{"formula": "tetragonal Cs₂Ba₂AsSb", "sg": "P4mm, No. 99", "case": "at p = 1 GPa", "xc": "HSE12", "calculated smallest direct gap [eV]": 1.871}
{"formula": "trigonal LaPbSbO₆", "sg": "P312, No. 149", "xc": "DD-RSH-CAM", "calculated smallest direct gap [eV]": 5.090}
{"formula": "ZrSn2Se6", "sg": "P-3m1", "xc": "r2SCAN+D3(BJ)-ATM", "calculated smallest direct gap [eV]": 1.228}
{"formula": "rhombohedral ordered AlP₀.₂₅As₀.₇₅", "sg": "R3m, No. 160", "xc": "LC-ωPBE", "calculated smallest direct gap [eV]": 7.914}
{"formula": "AlSb", "sg": "F-43m", "case": "+1% uniaxial strain along [110]", "xc": "hybrid DFT (HSE06)", "calculated smallest direct gap [eV]": 2.188, "energy difference ΔE with respect to the unstrained lattice [meV atom⁻¹]": 0.762, "σ (uniaxial, tension positive) [GPa]": 0.850, "experimental value": "unstrained AlSb (F-43m): smallest direct gap = 2.3 eV (300 K)"}
{"formula": "LaAgSeTe", "sg": "R-3m", "xc": "DFT (PBEsol)", "calculated smallest direct gap [eV]": 1.232}
{"formula": "AgAlSiS4", "sg": "I-4", "case": "+1% biaxial strain in the (001) plane", "xc": "M06-HF", "calculated smallest direct gap [eV]": 9.210}
{"formula": "orthorhombic CsMgAgS₂", "sg": "Cmme, No. 67", "xc": "HSEsol", "calculated smallest direct gap [eV]": 3.283}
{"formula": "trigonal CdZnSeTe", "sg": "P3m1, No. 156", "xc": "DFT (r2SCAN)", "calculated smallest direct gap [eV]": 0.682}
{"formula": "rhombohedral ordered AlAs₀.₇₅Sb₀.₂₅", "sg": "R3m, No. 160", "xc": "MS-B86bl", "calculated smallest direct gap [eV]": 1.107}
{"formula": "cubic LiZrRuBi", "sg": "F4̄3m, No. 216", "xc": "DFT (PBEsol)", "calculated smallest direct gap [eV]": 1.135}
{"formula": "SrCaO2", "sg": "P4/mmm", "xc": "GW (G0W0 from r2SCAN)", "calculated smallest direct gap [eV]": 5.612}
{"formula": "tetragonal Sc₂AlN₃", "sg": "I4/mmm, No. 139", "case": "+2.25% [001] uniaxial strain, lateral dimensions fixed", "xc": "hybrid DFT (HSE06)", "calculated smallest direct gap [eV]": 1.548, "energy difference ΔE with respect to the unstrained lattice [meV atom⁻¹]": 5.928, "σ (uniaxial, tension positive) [GPa]": 7.945}
{"formula": "rhombohedral KNCO", "sg": "R3m, No. 160", "xc": "hybrid DFT (HSE06)", "calculated smallest direct gap [eV]": 6.019}
{"formula": "monoclinic Be₂Sn₂P₃As", "sg": "C2, No. 5", "xc": "DFT (r2SCAN)", "calculated smallest direct gap [eV]": 1.276}
{"formula": "hexagonal KAlSi", "sg": "P6₃/mmc, No. 194", "xc": "rSCAN", "calculated smallest direct gap [eV]": 0.960}